| formula | symmetry | case | method | remark | result |
|---|---|---|---|---|---|
| Si₃N₄(0001) (β phase, NH₂: 6.0 nm⁻², NH: 6.0 nm⁻²) | - | O atom (in a molecule with no bond to the surface; bonded to H and C; accepting an H bond from N, donating an H bond to N) of intact adsorbed BuOH, surface coverage 0.67 nm⁻² | r²SCAN ΔSCF on r²SCAN+rVV10 geometries | its lab check passed, but had no case like this | core-level O 1s binding energy (from the vacuum level of the adsorbate-free surface, calibrated to one measured line) 536.12 eV |
| α-quartz SiO2(10-10) with 7.6 vicinal silanols per nm² | - | Hf atom (bonded to 4 Cl, and to O of the surface) of intact adsorbed HfCl4, coverage 0.76 per nm² | PBEsol ΔSCF on r²SCAN+rVV10 geometries | not checked against measurements; less sure for a transition metal in a compound | core-level Hf 4f7/2 binding-energy shift (relative to Hf bonded to 4 Cl in gaseous HfCl4) -1.02 eV |
| amorphous In-Ga oxide (In:Ga = 1:2) | - | Ga atom (bonded to 4 O; 3.09 Å from the defect) at an O vacancy holding one H (charge -1; as H on metal; the missing O was bonded to 3 Ga; nearest metals Ga at 1.6 Å, In at 2.2 Å, Ga at 2.3 Å, Ga at 2.9 Å and Ga at 3.4 Å) | HSE06 on r²SCAN geometries | such values missed their lab check; a learned potential made the glass; metals trap two of the electrons, and in HSE06 such forms are almost never as stable as charge +1 | quadrupole coupling C_Q of ⁷¹Ga 22.1 MHz |
| amorphous In-Ga-Zn oxide (In:Ga:Zn = 2:1:2) | - | In atom (bonded to 5 O and 1 H; to 6 O without the defect; 2.22 Å from the defect) at an O vacancy holding two H (charge 0; as two H on metals; the missing O was bonded to 3 In and 1 Zn; nearest metals In at 2.0 Å, Zn at 2.1 Å, In at 2.2 Å, In at 2.3 Å and Zn at 3.6 Å) | DFT (r2SCAN) | such values missed their lab check, which had only other elements; a learned potential made the glass | quadrupole coupling C_Q of ¹¹⁵In 187 MHz; field-gradient asymmetry η 0.37 |
| bixbyite In₂O₃ | - | Ti atom occupying an In lattice site adjacent to a N atom occupying an O lattice site, charge 0, C1 symmetry, local vibrational mode: the 2nd highest of 3, mostly of atoms other than the defect's N, in a phonon gap | RPBE at r²SCAN's lattice | its lab check passed, but had no case like this; the structure may be metastable in r2SCAN | harmonic wavenumber 274 cm-1 |
| monoclinic ZrO₂ | P2₁/c, No. 14 | Ge atom occupying a Zr lattice site adjacent to a F atom occupying an O lattice site, most favourable atomic arrangement for each defect charge | hybrid DFT (HSE06) | not checked against measurements | transition level above the valence band top at a hydrostatic volume change of -1.5% (+1/-1) 3.646 eV; transition level above the valence band top at a hydrostatic volume change of +1.5% (+1/-1) 3.488 eV; transition level above the valence band top at -2% biaxial strain in the (001) plane (+1/-1) 3.874 eV; transition level above the valence band top at +2% biaxial strain in the (001) plane (+1/-1) 3.355 eV; transition level above the valence band top at -1% strain under uniaxial stress along [100] (+1/-1) 3.618 eV; transition level above the valence band top at +1% strain under uniaxial stress along [100] (+1/-1) 3.496 eV |
| corundum (Al₂O₃) | - | Zr atom occupying an Al lattice site adjacent to a Zr atom occupying an Al lattice site, most favourable atomic arrangement for each defect charge | DD-r²SCAN | the supercell may bias an open shell's anisotropy; not checked against measurements | lowest principal value of the elastic dipole (positive if it expands the crystal) (charge -1, Fermi level at the valence band top) 33.9 eV; middle principal value of the elastic dipole (positive if it expands the crystal) (charge -1, Fermi level at the valence band top) 46.0 eV; highest principal value of the elastic dipole (positive if it expands the crystal) (charge -1, Fermi level at the valence band top) 57.9 eV |
| bare C54-TiSi2(001) | - | Cl atom (bonded to Ti of the surface) of reacted SiMe2Cl2 (split into C2H6ClSi (on Si and Ti) and Cl (on Ti)), coverage 0.64 per nm² | r²SCAN+rVV10 | the thin slab distorts; the surface is metastable, as it has a lower form; other products may be lower | bond length Cl-Ti (to the surface) 2.28 Å; height above the adsorbate-free surface's top heavy atom 2.4 Å |